First-principles data

LAK on r2SCAN geometries predicts that an O atom (bonded to 3 In and 1 Ga; 3.41 Å from the defect) at an O vacancy with one H 3.9 Å away (charge -1; as H on metal; the missing O was bonded to 2 In and 1 Ga; the metals nearest to the vacant site are In at 1.6 Å, In at 2.0 Å, In at 2.9 Å, In at 3.5 Å and Ga at 3.5 Å) in low-density a-InGaZnO₄ (ρ = 5.24 g/cm³) (remark: such values missed their lab check; a learned potential made the glass; metals trap two of the electrons, and in HSE06 such forms are almost never as stable as charge +1) has a ¹⁷O quadrupole coupling constant (C_Q) of -3.04 MHz.

DD-r2SCAN gives a nearest-neighbor Fe_Ga–V_N pair in wurtzite gallium nitride [P6₃mc] (net spin 5 μB at charge +3 and 4 μB at charge +2, in a metastable form at charge +2) (remark: such values missed their lab check) a photoluminescence linewidth at 0 K for recombination of a conduction-band electron with the defect in charge state +3 of 0.39 eV.

HSE predicts that a nearest-neighbor Ga_Si–Hᵢ pair in zinc-blende Si₀.₅Ge₀.₅ (an ordered alloy, net spin 1 μB at charge -1 and 0 μB at charge -2, in a metastable form at charge -1) (remark: one charge is never the lowest (negative U); the pair isn't bound at some charges; depends on the cell's size; such energies were too low in their lab check) has a vertical PL energy, conduction band electron captured by the defect at q = -1 of 0.51 eV, an optical ionization energy (vertical) for electron detrapping from charge -2 of 0.73 eV, a vertical photoluminescence energy for hole capture at charge -2 of 0.36 eV and a vertical hole photoionization energy of the defect in charge state -1 of 0.58 eV.

LDA gives zincblende ZnO with 4.17% Ge and 4.17% charge-compensating vacancies on the cation sublattice (stress-free, one quasi-random Zn44Ge2O48 cell) (remark: not checked against measurements) an a-axis lattice parameter of 4.489 Å.

r²SCAN predicts that Mg on Hf's site next to interstitial Li in monoclinic HfO2 [P21/c] (charge -1) has a Bader charge on a single O atom at 1.7 Å from the defect centre of -1.36 e, a Bader charge on a single O atom at 1.8 Å from the defect centre of -1.36 e, a Bader charge on a single O atom at 1.9 Å from the defect centre of -1.41 e, a Bader charge on a single O atom at 2.5 Å from the defect centre of -1.34 e, a 2-atom average of the O net atomic charge (Bader) at 2.8 Å from the defect center of -1.35 e and a Bader charge on a single O atom at 2.9 Å from the defect centre of -1.34 e.

r2SCAN ΔSCF on r2SCAN+rVV10 geometries gives a C atom (in C3H9Si; bonded to 3 H and Si; one of 2 alike) of reacted SiMe3Cl (split into C3H9Si (on O and Y) and Cl (on Y)) on clean Y₂O₃(111) (bixbyite, space group Ia-3) (coverage 0.52 per nm²) (remark: its lab check passed, but had no case like this; other products may be lower) a binding energy E_b of the carbon 1s level with respect to the vacuum level of the surface without adsorbates (calibrated to one measured line) of 288.90 eV.

optB88-vdW on rev-vdW-DF2 geometries gives an ordered monolayer of C6H6O (R-OH → RO* + ½ H2, R = phenyl) on unmodified NiAl (110) surface (4.33 molecules per nm², 2 per cell) (remark: this kind of calculation missed its lab check; such changes were mostly too negative; noisy by about 0.05 eV) an overlayer-induced change in work function ΔW of -1.35 eV.

r2SCAN+rVV10//rev-vdW-DF2 predicts that the reaction SiH₂I₂* → SiH₂I* + I* on Si-terminated NiSi₂(111) precovered with 1.7 PF₃ per nm² (1.15 nm² cell) (remark: the same calculation in rev-vdW-DF2 missed its lab check on clean surfaces' barriers; an adsorbed state may be short-lived; only an estimate, as no saddle converged) has a reaction barrier measured from the adsorbed reactant of 0.21 eV and a reverse reaction barrier with respect to separately adsorbed products of 1.60 eV.